{"formula": "Sc5BiSe4", "sg": "No. 71", "case": "V_Sc (q = 0) center (site 3 of 3), 30-atom cell, chemical potentials of the pure elements", "xc": "hybrid DFT (HSE06)", "remark": "doubtful: it includes the strain energy of another functional's geometry", "defect formation energy [eV]": 0.14}
{"formula": "Sc4RuAg", "sg": "P4/mmm", "case": "neutral Ag-on-Sc antisite (next to 4 Ag and 9 Sc), 24-atom cell, from the pure elements", "xc": "hybrid DFT (HSE06)", "remark": "doubtful: it includes the strain energy of another functional's geometry", "defect formation energy [eV]": 0.12}
{"formula": "Sc3Mn2PdGe3", "sg": "No. 38", "case": "V_Sc (q = 0) center (site 1 of 2), 36-atom cell, chemical potentials of the pure elements", "xc": "PET-OMat-S (machine-learned potential)", "remark": "not the ground state", "defect formation energy [eV]": 3.20}
{"formula": "Mg2Ni3In3", "sg": "No. 193", "case": "H_i (q = 0) center, 32-atom cell, chemical potentials of the pure elements", "xc": "hybrid DFT (HSE06)", "remark": "doubtful: it includes the strain energy of another functional's geometry", "defect formation energy [eV]": -0.10}
{"formula": "Cd2Hg2SeTe3", "sg": "No. 38", "case": "Te_Cd (q = 0) center (next to 2 Se and 2 Te), 32-atom cell, chemical potentials of the pure elements", "xc": "MACE-MPA-0 (machine-learned potential)", "defect formation energy [eV]": 1.80}
{"formula": "InSb5Te9", "sg": "No. 156", "case": "V_Sb (q = 0) center (site 4 of 5), 45-atom cell, chemical potentials of the pure elements", "xc": "rVV10", "defect formation energy [eV]": 1.72}
{"formula": "Hf2SnGeO8", "sg": "No. 12", "case": "V_O (q = 0) center (next to 1 Ge and 2 Hf), 36-atom cell, chemical potentials of the pure elements", "xc": "DFT (r2SCAN)", "defect formation energy [eV]": 5.61}
{"formula": "TiTaNbRu3", "sg": "No. 99", "case": "Ta_Ti (q = 0) center, 24-atom cell, chemical potentials of the pure elements", "xc": "hybrid DFT (HSE06)", "remark": "doubtful: it includes the strain energy of another functional's geometry", "defect formation energy [eV]": 0.83}
{"formula": "MgAg5Zn", "sg": "No. 123", "case": "Mg_i (q = 0) center, 28-atom cell, chemical potentials of the pure elements", "xc": "hybrid DFT (HSE06)", "remark": "doubtful: it includes the strain energy of another functional's geometry", "defect formation energy [eV]": -0.67}
{"formula": "Y2CuAl7", "sg": "No. 99", "case": "V_Al (q = 0) center (site 2 of 5), 30-atom cell, chemical potentials of the pure elements", "xc": "DFT-PBEsol", "defect formation energy [eV]": 0.27}
{"formula": "KSO4", "sg": "No. 2", "case": "V_O (q = 0) center (site 3 of 4), 24-atom cell, chemical potentials of the pure elements", "xc": "SevenNet-0 (machine-learned potential)", "remark": "doubtful: it relaxed to a cell whose proportions differ from the given one's by over 8%", "defect formation energy [eV]": 2.24}
{"formula": "Pd3As", "sg": "P1", "case": "neutral H interstitial, 32-atom cell, Pd-rich", "xc": "hybrid DFT (HSE06)", "remark": "doubtful: it includes the strain energy of another functional's geometry", "defect formation energy [eV]": 0.11}
{"formula": "Ge3SiC", "sg": "No. 12", "case": "C_Si (q = 0) center, 30-atom cell, chemical potentials of the pure elements", "xc": "PET-OMat-S (machine-learned potential)", "defect formation energy [eV]": 0.92}
{"formula": "Fe5Al2", "sg": "R-3m", "case": "neutral Al vacancy, 28-atom cell, Fe-rich", "xc": "DFT-PBEsol", "defect formation energy [eV]": 1.91}
{"formula": "TiNb", "sg": "No. 139", "case": "Ti_Nb (q = 0) center (site 2 of 2), 32-atom simulation cell, Ti-rich chemical potentials", "xc": "DFT-PBEsol", "defect formation energy [eV]": 0.09}
{"formula": "InGaAl2P4", "sg": "No. 82", "case": "In_i (q = 0) center, 32-atom cell, chemical potentials of the pure elements", "xc": "TM", "remark": "doubtful: it includes the strain energy of another functional's geometry", "defect formation energy [eV]": 4.41}